[GGA-PBEsol] TaRh2 in Cmmm: near-Fermi-level density of states (DOS, window half-width ≈ 0.2 eV) = 0.491 states/eV per atom
[r²SCAN] Zr10Ga6C in P-31m: unit-cell edge length a = 8.115 angstrom, lattice parameter c = 5.735 angstrom
[HSE] rock-salt InSe in Fm-3m: near-Fermi-level density of states (DOS, window half-width ≈ 0.4 eV) = 0.391 states/eV per atom
[GGA-PBEsol] L10 PtNi in #123, Cr substitutional on Pt, 1 in 16 (remark: doubtful): near-Fermi-level density of states (DOS, window half-width ≈ 0.4 eV) = 1.509 states/eV per atom, spin polarization ratio near the Fermi energy = -30.38 %, net spin magnetization integrated over the cell = 10.21 μ_B, highest spin moment of any atom = 2.015 μ_B
[HSE] khatyrkite (CuAl2), Na substitutional on Al, 25% Na: near-Fermi-level density of states (DOS, window half-width ≈ 0.4 eV) = 0.281 states/eV per atom
[HSE06+D3(BJ)] I in #5, neutral monovacancy (site 1 of 4), 24-atom cell, from the pure elements (remark: doubtful: it includes the strain energy of another functional's geometry): ΔE_f = 1.60 eV
[GGA-PBEsol] SnAg2Sc2S6 in #12, (010) surface, 11.2 Å film: ionization potential (IP) = 5.37 eV
[r2SCAN+SOC] Pd7Pt2 in #189, (10-10) surface, 19.7 Å film: electron work function = 5.41 eV
[HSE] RhCu2Se4 in #10, (001) surface, 5.7 Å film: theoretical bandgap = 0.00 eV
[HSEsol] LaRhSi in P213, Ga substituting for Si, 1 in 8: near-Fermi-level density of states (DOS, window half-width ≈ 0.4 eV) = 0.400 states/eV per atom
[r²SCAN] CuNiLi2O4 in #10, Pt substitutional on Ni, 1 in 4: unit-cell edge length a = 5.033 angstrom, cell length b = 2.808 angstrom, lattice parameter c = 5.084 angstrom, average nearest-neighbor distance at the 6-coordinate dopant site = 2.013 angstrom, volume change per atom = 3.495 %
[r²SCAN] NbCo2Pt in P4/mmm, neutral Co vacancy, 32-atom cell: mean outward NN displacement Δr around the defect = -0.007 angstrom, maximum displacement of a host atom from its unrelaxed position = 0.069 angstrom
[HSE] B1 AgCl, Pt substitutional on Ag, 1 in 16 (remark: doubtful): theoretical max. energy gap near E_F = 0.931 eV; vs measured: undoped AgCl (Fm-3m): band gap 3.2 eV (indirect)
[HSE] Ta2CrC3 in P-3m1, neutral Cr vacancy, 48-atom cell: near-Fermi-level density of states (DOS, window half-width ≈ 0.4 eV) = 0.181 states/eV per atom, spin polarization ratio near the Fermi energy = 3.07 %, net spin magnetization integrated over the cell = 16.7 μ_B, highest spin moment of any atom = 2.540 μ_B
[MS-PBEl] NiCoMo2Ti4 in #139: enthalpy of formation = -0.25 eV/atom
[vdW-DF2] RuS in #129, atomically thin sheet, 4 layers: near-Fermi-level density of states (DOS, window half-width ≈ 0.2 eV) = 0.335 states/eV per atom
[PBEsol+DMFT] GaCo3N in #166, P substitutional on N, 1 in 7: largest paramagnetic-state d-shell local moment at long times = 0.541 μ_B, highest instantaneous on-site magnetic moment of the d electrons = 1.520 μ_B
[GGA-PBEsol] GaIn3PSb3 in #160, (11-20) surface, 4.4 Å film: surface energy per unit area = 0.39 J/m²
[r²SCAN] GaInAg2Se2Te2 in #5, (100) surface, 15.6 Å film: EA = 5.15 eV
[r²SCAN] Sn2V4Nb3 in #164, (11-20) surface, 9.0 Å film: surface energy per unit area = 2.02 J/m²
[r2SCAN+rVV10] AlFe2Si in #221, neutral antisite Fe on the Al sublattice (8-fold site), 32-atom cell: near-Fermi-level density of states (DOS, window half-width ≈ 0.4 eV) = 0.680 states/eV per atom, spin polarization ratio near the Fermi energy = -26.00 %, net spin magnetization integrated over the cell = 5.757 μ_B, highest spin moment of any atom = 2.639 μ_B
[HSE] MoWSe2Te2, neutral Te vacancy defect in a sheet, 36-atom cell: vertical height h between the lowest and highest atoms = 3.848 angstrom, mean outward NN displacement Δr around the defect = -0.066 angstrom, maximum displacement of a host atom from its unrelaxed position = 0.192 angstrom
[GGA-PBEsol] InCuCl4 in #82, neutral Cu vacancy defect, 30-atom cell, from the pure elements: ΔE_f = 0.55 eV
[HSE] PtCa2Ge2 in #12, neutral Pt vacancy defect, 30-atom cell: near-Fermi-level density of states (DOS, window half-width ≈ 0.4 eV) = 0.321 states/eV per atom